r2SCAN+rVV10//rev-vdW-DF2 predicts that Ni(CO)$_4$* → Ni(CO)$_3$* + CO* on Ni/Si-terminated NiSi(111) with 5.2 Si/nm² preadsorbed (1.16 nm² of surface per periodic cell) (remark: the same calculation in rev-vdW-DF2 missed its lab check on clean surfaces' barriers; the barrier may be far too high, as the top wasn't joined to the reactant; no saddle, as the path falls straight to the products) has a proposed-path E$_{max}$ relative to infinitely separated product adsorbates of 1.35 eV and an E$_{max}$ of the proposed path vs. gas-phase reactant of -0.35 eV.
RPBE//rev-vdW-DF2 gives the dissociation of adsorbed O$_2$ into 2 O adatoms on Ru(0001) with C$_2$H$_5$ preadsorbed at 5.9 nm⁻² (1.02 nm² of surface per periodic cell) (remark: no saddle was found on the path) a proposed-path E$_{max}$ relative to infinitely separated product adsorbates of 3.96 eV.
rev-vdW-DF2 predicts that the reaction Al(CH3)3* → Al(CH3)2* + CH3* on Al/Ni-terminated NiAl(110) precovered with 8.5 CO per nm² (0.94 nm² of surface per periodic cell) (remark: this method missed its lab check on clean surfaces' barriers; the barrier may be far too high, as the top wasn't joined to the reactant; no saddle, as the path falls straight to the products) has a proposed-path E$_{max}$ relative to infinitely separated product adsorbates of 0.37 eV.
optB88-vdW//rev-vdW-DF2 gives *MoF$_6$ → *MoF$_5$ + *F on Mo(110) predosed with fluorine to 7.1 atoms nm⁻² (1.12 nm² of surface per periodic cell) (remark: the same calculation in rev-vdW-DF2 missed its lab check on clean surfaces' barriers; the layer rearranges into a higher form than its reference, and a lower one may exist; it may split as it lands; no saddle, as the path falls straight to the products; further bonds break past the saddle) a proposed-path E$_{max}$ relative to infinitely separated product adsorbates of 1.54 eV.
r2SCAN+rVV10//rev-vdW-DF2 predicts that hydrogen loss from adsorbed SiH$_4$ (SiH$_4$* → SiH$_3$* + H*) on the Si-terminated C54-TiSi$_2$(111) slab carrying 3.7 preadsorbed N(CH$_3$)$_2$/nm² (1.36 nm² of surface per periodic cell) (remark: the same calculation in rev-vdW-DF2 missed its lab check on clean surfaces' barriers; the barrier may be far too high, as the top wasn't joined to the reactant; no saddle, as the path falls straight to the products) has a proposed-path E$_{max}$ relative to infinitely separated product adsorbates of 0.80 eV and an E$_{max}$ of the proposed path vs. gas-phase reactant of 0.17 eV.
RPBE//rev-vdW-DF2 predicts that the reaction CuCl* → Cu* + Cl* on Al-terminated θ-CuAl2(001) precovered with 21.9 Cu per nm² (1.46 nm² of surface per periodic cell) (remark: the surface itself rearranges; the layer rearranges into a lower form than its reference; the layer has a lower arrangement that the search missed; the layer is metastable; no saddle was found on the path; a reactant or product has no intact minimum) has a proposed-path E$_{max}$ relative to infinitely separated product adsorbates of 0.35 eV.